Calculated properties

At the PET-OMAD-S (machine-learned potential) level, Pb₃ZnSTe₃ in R3m shows a lowest q = 0 optical phonon frequency ν_opt (minus sign if imaginary) of 32.46 cm-1.
At the PET-OMat-S (machine-learned potential) level, MgYCu₂Ga₂ in P3̄m1 shows a lowest q = 0 optical phonon frequency ν_opt (minus sign if imaginary) of 79.61 cm-1.
At the PBEsol level, MgP₄ in P2₁/c shows a lowest q = 0 optical phonon frequency ν_opt (minus sign if imaginary) of 122.3 cm-1, an average κL at 300 K of 7.413 W/(m K) and an isotopically pure lattice thermal conductivity κ_pure at 300 K, averaged over x, y and z of 7.476 W/(m K).
At the PBEsol level, LiGaC in F-43m shows a lowest q = 0 optical phonon frequency ν_opt (minus sign if imaginary) of 437.7 cm-1, a mean electronic dielectric constant ε∞ of 8.722, a n_avg (long-wavelength limit, mean over directions) of 2.953 and a birefringence (ne − no) of 0.000.